{"compound": "Sc4GeSe3", "space_group": "I4/mmm", "system": "pair: Ge Se", "method": "PET-MAD, in a cluster expansion on structures that the potential relaxed and DFT didn't", "remark": "not scaled to DFT", "energy of ordering from an MLFF-trained cluster expansion scaled to density functional theory [meV per atom]": 17}